CsIr₂Si₂ in Fddd, (110) face
functional: DFT-r2SCAN
specific surface energy: 0.6 J/m²

CsLaRu₄Ge₄ in P4/mmm, (001) face
functional: DFT-PBE
specific surface energy: 0.2 J/m²

Pb in Fm-3m, (110) surface
functional: DFT-PBE
specific surface energy: 0.3 J/m²
measured: Pb (Fm-3m): mean surface energy 0.62 J/m² (high temperature, printed temperature unit doubtful)

LaPt in Pmma, (110) face
functional: r²SCAN+rVV10
specific surface energy: 1.1 J/m²

BaPt₂ in Fd3̄m, (331) face
functional: DFT-r2SCAN
specific surface energy: 1.0 J/m²

KNa2CuO2 in I4mm, (110) surface
functional: r²SCAN+rVV10
specific surface energy: 0.6 J/m²

LaTc₃B₂ in P6/mmm, (101̄1) face
functional: DFT-PBE
specific surface energy: 1.8 J/m²

Rh4H3 in Pm-3m, (111) surface
functional: r²SCAN+rVV10
specific surface energy: 1.8 J/m²

Zr₂ReCu in Fm3̄m, (111) face
functional: r²SCAN+rVV10
specific surface energy: 2.2 J/m²

half-Heusler LiAlSi, (110) face
functional: r²SCAN+rVV10
specific surface energy: 1.0 J/m²

Cd₂OCl₂ in P3̄m1, (101̄3) face
functional: r²SCAN+rVV10
specific surface energy: 0.3 J/m²

Pd₃Te₂ in Cmcm, (100) face
functional: DFT-r2SCAN
specific surface energy: 0.6 J/m²

KCu₂S₂ in I4/mmm, (105) face
functional: DFT-PBE
specific surface energy: 0.3 J/m²

LaTa₇W₂ in P4/nmm, (001) face
functional: DFT-r2SCAN
specific surface energy: 0.5 J/m²

Ba₂La₂Bi₃ in I2₁3, (100) face
functional: DFT-PBE
specific surface energy: 0.5 J/m²

ScZrOs₂ in Fm3̄m, (110) face
functional: DFT-r2SCAN
specific surface energy: 2.5 J/m²

RhPtGe in Pnma, (011) face
functional: DFT-r2SCAN
specific surface energy: 1.6 J/m²

YAl₂Si₂ in P3̄m1, (011̄1) face
functional: DFT-r2SCAN
specific surface energy: 0.9 J/m²

Na3TaBr2F6 in P-1, (11-1) surface
functional: r²SCAN+rVV10
specific surface energy: 0.3 J/m²

KHf₄Os₃Au₂ in P4/mmm, (001) face
functional: DFT-r2SCAN
specific surface energy: 0.3 J/m²

CaBeSi in I41md, (110) surface
functional: DFT-r2SCAN
specific surface energy: 1.1 J/m²

Ti₂TaNb in Immm, (112) face
functional: r²SCAN+rVV10
specific surface energy: 2.3 J/m²

Cs₄LiSiO₄ in P4̄, (120) face
functional: DFT-PBE
specific surface energy: 0.0 J/m²

antifluorite dirhodium phosphide, (331) face
functional: r²SCAN+rVV10
specific surface energy: 2.2 J/m²

Mg₄PdPt₄ in I4/mmm, (107) face
functional: DFT-r2SCAN
specific surface energy: 1.4 J/m²

PrAlGe in I4₁md, (110) face
functional: DFT-r2SCAN
specific surface energy: 1.1 J/m²

Rh₇B₃ in P6₃mc, (213̄1) face
functional: DFT-r2SCAN
specific surface energy: 2.2 J/m²

SrAuSi in I4̄m2, (105) face
functional: DFT-r2SCAN
specific surface energy: 0.8 J/m²

LiY2Rh3 in R-3m, (11-26) surface
functional: DFT-r2SCAN
specific surface energy: 1.5 J/m²

marcasite FeTe2 in Pnnm, (010) surface, no spin
functional: r²SCAN+rVV10
specific surface energy: 1.2 J/m²

antiperovskite La₃InO in Pm3̄m, (221) face
functional: r²SCAN+rVV10
specific surface energy: 1.2 J/m²

Y4ON3 in Pm-3m, (100) surface
functional: r²SCAN+rVV10
specific surface energy: 1.4 J/m²